When Rb2AgPbF6 (No. 87) is calculated with r²SCAN, the formation enthalpy is -2.37 eV per atom. We ran r2SCAN+rVV10 on Tl2PbSiO4 (No. 31) and found that its minimum silicon–oxygen bond distance d_min is 1.62 Å, its minimum lead–oxygen bond distance d_min is 2.24 Å and its minimum thallium–oxygen bond distance d_min is 2.43 Å. When La4Ga2N (No. 139) is calculated with r²SCAN, the unscreened intraband plasma energy is 2.31 eV, the smallest principal Drude plasma energy ħω_p is 1.74 eV, the energy of the lowest plasmon mode is 11.17 eV, the quasi-static Q_LSPR (−ε_1/ε_2) at 633 nm is 0.03, the solar absorptance α_s (opaque) is 47 % and the visible light transmittance of a 10 nm film is 30 %. We ran r²SCAN on SrGa2Al4 (No. 65) and found that its reflectivity for light of wavelength 450 nm is 72 %, its reflectivity for light of wavelength 550 nm is 68 %, its reflectivity for light of wavelength 633 nm is 65 % and its reflectivity for light of wavelength 650 nm is 65 %. We ran r²SCAN on HfZr2As3 (No. 71) and found that its CIELAB lightness is 69, its a* coordinate in CIELAB color space is -1, its CIELAB b* is -1 and its metric chroma C*_ab is 1. We ran r²SCAN on GaAsO4 (No. 82) and found that its minimum arsenic–oxygen bond distance d_min is 1.68 Å and its minimum gallium–oxygen bond distance d_min is 1.83 Å. When Cr2B3 (Cmcm) is calculated with r²SCAN, the mean interband ε″ (800–2500 nm) is 49. When Sc5Mg2Rh2In (P4/mbm) is calculated with r²SCAN, the principal component of the electric field gradient at the indium site is 7.78 ×10²¹ V/m², the In-site field-gradient asymmetry parameter is 0.00, the magnitude of the In quadrupole coupling constant is 145 MHz and the max. NQR freq. (In) is 24.2 MHz. We ran r2SCAN+rVV10 on RbHgPuSe3 (Cmcm) and found that its onset of opposite-spin states below the top of the valence band is 1.16 eV and its absolute difference between majority- and minority-spin CBM energies is 0.14 eV. We ran r²SCAN on LaBiO2Te (No. 107) and found that its m_e* is 0.22 m_0. When ScAs3S6 (P21/m) is calculated with r2SCAN+rVV10, the G is 15.8 GPa, the Young's modulus is 40.2 GPa, the lateral contraction ratio ν is 0.27, the calculated density is 3.57 g/cc, the bulk modulus (K) is 23.1 GPa and the Ranganathan–Ostoja-Starzewski anisotropy index is 4.1. When NaAlVF6 (No. 163) is calculated with r2SCAN + SOC, the magnetocrystalline anisotropy coefficient is 0.062 MJ/m³ and the magnetocrystalline anisotropy (MCA) is 0.042 meV per magnetic atom.